DFT results

crystal & symmetry & system & functional & remark & result \\
\hline
RuSi & Pm-3m & under a constant hydrostatic pressure of 8 GPa, in shear on (110) along [001], other stresses relaxed, stress and strain counted from the hydrostatic state & RPBE & past the first instability in r2SCAN & true shear stress (at 35% shear strain) 17.2 GPa; true shear stress (at 38.5% shear strain) 17.0 GPa; true shear stress (at 42% shear strain) 16.7 GPa \\
Nb & Im$\bar{3}$m, #229 & shear plane (110), shear direction [1$\bar{1}$0], remaining stresses zero & RPBE & past the first instability in r2SCAN & true shear stress (at 24.5% shear strain) 8.16 GPa \\
NV & Fm$\bar{3}$m, #225 & shear plane (111), shear direction [11$\bar{2}$], remaining stresses zero & DFT-PBEsol & in r2SCAN the structure is unstable, or nearly so, even before it's strained & true shear stress (at 21% shear strain) 30.1 GPa; true shear stress (at 24.5% shear strain) 35.1 GPa; true shear stress (at 28% shear strain) 39.6 GPa; true shear stress (at 31.5% shear strain) 43.5 GPa; true shear stress (at 35% shear strain) 46.6 GPa; true shear stress (at 38.5% shear strain) 49.3 GPa \\
NiSi$_{2}$ & Fm$\bar{3}$m, #225 & fluorite, sheared on the (111) plane in the [11$\bar{2}$] direction, all other stresses relaxed to zero & DFT-r2SCAN & - & true shear stress (at 1.4% shear strain) 0.56 GPa; true shear stress (at 3.5% shear strain) 1.35 GPa; true shear stress (at 7% shear strain) 2.72 GPa; true shear stress (at 10.5% shear strain) 4.34 GPa; true shear stress (at 14% shear strain) 6.42 GPa; true shear stress (at 17.5% shear strain) 9.34 GPa \\
BP & F$\bar{4}$3m, #216 & shear plane (111), shear direction [$\bar{1}$$\bar{1}$2], remaining stresses zero & RPBE & - & true shear stress (at 1.4% shear strain) 2.06 GPa; true shear stress (at 3.5% shear strain) 5.24 GPa; true shear stress (at 7% shear strain) 10.8 GPa; true shear stress (at 10.5% shear strain) 16.4 GPa; true shear stress (at 14% shear strain) 22.1 GPa; true shear stress (at 17.5% shear strain) 27.5 GPa \\
InP & P63mc & wurtzite structure, in shear on (0001) along [2-1-10], other stresses relaxed & RPBE & - & true shear stress (at 1.4% shear strain) 0.37 GPa; true shear stress (at 3.5% shear strain) 0.89 GPa; true shear stress (at 7% shear strain) 1.75 GPa; true shear stress (at 10.5% shear strain) 2.56 GPa; true shear stress (at 14% shear strain) 3.30 GPa; true shear stress (at 17.5% shear strain) 3.94 GPa \\
BAs & F-43m & in shear on (111) along [1-10], other stresses relaxed & DFT-r2SCAN & - & true shear stress (at 21% shear strain) 20.1 GPa; true shear stress (at 24.5% shear strain) 21.5 GPa; true shear stress (at 28% shear strain) 22.5 GPa; true shear stress (at 31.5% shear strain) 22.7 GPa; true shear stress (at 35% shear strain) 22.3 GPa; true shear stress (at 38.5% shear strain) 20.8 GPa \\
Ag$_{3}$Sn & Pmmn, #59 & D0a, cell axes b < c < a, (010) plane sheared toward [100], stress-free in all other components & DFT-r2SCAN & - & true shear stress (at 12.1% shear strain) 2.66 GPa; true shear stress (at 14% shear strain) 2.59 GPa; true shear stress (at 17.5% shear strain) 2.38 GPa \\
CaO & Fm$\bar{3}$m, #225 & shear plane (110), shear direction [1$\bar{1}$0], remaining stresses zero & DFT-r2SCAN & past the first instability in r2SCAN & true shear stress (at 14% shear strain) 9.88 GPa; true shear stress (at 17.5% shear strain) 11.2 GPa; true shear stress (at 21% shear strain) 12.0 GPa; true shear stress (at 24.5% shear strain) 12.3 GPa; true shear stress (at 28% shear strain) 12.2 GPa; true shear stress (at 31.5% shear strain) 12.0 GPa \\
Ni3Si & Pm-3m & L12 structure, in shear on (111) along [11-2], other stresses relaxed & RPBE & past the first instability in r2SCAN & true shear stress (at 7% shear strain) 4.97 GPa; true shear stress (at 10.5% shear strain) 6.45 GPa; true shear stress (at 14% shear strain) 7.21 GPa; true shear stress (at 15.9% shear strain) 7.33 GPa; true shear stress (at 17.5% shear strain) 7.25 GPa; true shear stress (at 19.2% shear strain) 6.98 GPa \\
InSb & F$\bar{4}$3m, #216 & shear plane (111), shear direction [$\bar{1}$$\bar{1}$2], remaining stresses zero & DFT-PBEsol & - & true shear stress (at 21% shear strain) 3.64 GPa; true shear stress (at 24.5% shear strain) 3.96 GPa; true shear stress (at 26.7% shear strain) 4.01 GPa; true shear stress (at 28% shear strain) 4.00 GPa; true shear stress (at 29.8% shear strain) 3.90 GPa; true shear stress (at 31.5% shear strain) 3.60 GPa \\
ZrN & Fm-3m & in shear on (001) along [100], other stresses relaxed & DFT-r2SCAN & - & true shear stress (at 1.4% shear strain) 1.77 GPa; true shear stress (at 3.5% shear strain) 4.42 GPa; true shear stress (at 7% shear strain) 9.01 GPa; true shear stress (at 10.5% shear strain) 13.8 GPa; true shear stress (at 14% shear strain) 18.6 GPa; true shear stress (at 17.5% shear strain) 23.1 GPa \\
HfB2 & P6/mmm & AlB2-type structure, in shear on (0001) along [2-1-10], other stresses relaxed & DFT-r2SCAN & - & true shear stress (at 1.4% shear strain) 3.81 GPa; true shear stress (at 3.5% shear strain) 9.45 GPa; true shear stress (at 7% shear strain) 18.4 GPa; true shear stress (at 10.5% shear strain) 26.4 GPa; true shear stress (at 14% shear strain) 33.1 GPa; true shear stress (at 17.5% shear strain) 38.3 GPa \\
PtCoO2 & R-3m & delafossite structure, in shear on (0001) along [0-110], other stresses relaxed & DFT-r2SCAN & run without spin, though a magnetic state lies lower at the highest stress & true shear stress (at 21% shear strain) 20.4 GPa; true shear stress (at 24.5% shear strain) 24.5 GPa; true shear stress (at 28% shear strain) 28.7 GPa; true shear stress (at 31.5% shear strain) 32.6 GPa; true shear stress (at 35% shear strain) 35.5 GPa; true shear stress (at 38.5% shear strain) 34.6 GPa \\
ClNa & Fm$\bar{3}$m, #225 & shear plane (111), shear direction [11$\bar{2}$], remaining stresses zero & DFT-r2SCAN & past the first instability in r2SCAN & true shear stress (at 28% shear strain) 4.63 GPa; true shear stress (at 31.5% shear strain) 4.88 GPa; true shear stress (at 35% shear strain) 5.06 GPa; true shear stress (at 38.5% shear strain) 5.18 GPa; true shear stress (at 42% shear strain) 5.21 GPa; true shear stress (at 45.5% shear strain) 5.15 GPa \\
CoAl & Pm-3m & under a constant hydrostatic tension of 2 GPa, in shear on (110) along [001], other stresses relaxed, stress and strain counted from the hydrostatic state & RPBE & - & true shear stress (at 21% shear strain) 18.6 GPa; true shear stress (at 24.5% shear strain) 19.2 GPa; true shear stress (at 28% shear strain) 19.3 GPa; true shear stress (at 31.5% shear strain) 18.8 GPa \\
ZrO2 & Pca21 & polar orthorhombic structure, axes b < c < a, in shear on (001) along [010], other stresses relaxed & DFT-r2SCAN & - & true shear stress (at 9.6% shear strain) 7.40 GPa \\
OZn & P6$_{3}$mc, #186 & wurtzite phase, sheared on the (0001) plane in the [1$\bar{1}$00] direction under 8 GPa constant confining pressure, remaining stresses relaxed, stress and strain measured from the hydrostatically compressed state & DFT-r2SCAN & - & true shear stress (at 21% shear strain) 5.29 GPa; true shear stress (at 24.5% shear strain) 5.75 GPa; true shear stress (at 28% shear strain) 6.06 GPa; true shear stress (at 31.5% shear strain) 6.09 GPa; true shear stress (at 33.2% shear strain) 6.00 GPa; true shear stress (at 35% shear strain) 5.80 GPa \\
CdTe & F-43m & in shear on (110) along [1-10], other stresses relaxed & RPBE & past the first instability in r2SCAN & true shear stress (at 49% shear strain) 2.93 GPa; true shear stress (at 52.5% shear strain) 3.08 GPa; true shear stress (at 56% shear strain) 3.14 GPa; true shear stress (at 59.5% shear strain) 3.05 GPa \\
Ge & Fd$\bar{3}$m, #227 & ordered alloy with P substituting for 1 of 16 Ge atoms, cell formula Ge$_{15}$P, SG F$\bar{4}$3m, charge 0, shear plane (111), shear direction [11$\bar{2}$], other σ$_{ij}$ = 0 & RPBE & - & true shear stress (at 35% shear strain) 4.33 GPa; true shear stress (at 38.5% shear strain) 4.18 GPa \\
AlTi & P4/mmm, #123 & L1₀, (111)[1$\bar{1}$0] shear, other stresses relaxed & DFT-PBEsol & - & true shear stress (at 21% shear strain) 7.60 GPa; true shear stress (at 22.8% shear strain) 7.45 GPa; true shear stress (at 24.5% shear strain) 6.96 GPa \\
Al$_{3}$Ru$_{2}$ & I4/mmm, #139 & Os$_{2}$Al$_{3}$ prototype, fully relaxed shear in the (010)[100] slip system & RPBE & past the first instability in r2SCAN & true shear stress (at 35% shear strain) 17.1 GPa \\
Fe & Im$\bar{3}$m, #229 & shear plane (112), shear direction [11$\bar{1}$], remaining stresses zero & DFT-r2SCAN & functionals differ widely for this metal; past the first instability in PBEsol & true shear stress (at 24.5% shear strain) 11.6 GPa; true shear stress (at 28% shear strain) 12.2 GPa; true shear stress (at 31.5% shear strain) 12.7 GPa; true shear stress (at 35% shear strain) 12.7 GPa; true shear stress (at 38.5% shear strain) 12.4 GPa \\
IrSi & Pnma, #62 & MnP-type cell with c > a > b, [010] shear loading on (101), otherwise stress-free & RPBE & - & true shear stress (at 1.4% shear strain) 1.40 GPa; true shear stress (at 3.5% shear strain) 3.45 GPa; true shear stress (at 7% shear strain) 6.48 GPa; true shear stress (at 10.5% shear strain) 8.55 GPa; true shear stress (at 14% shear strain) 9.60 GPa \\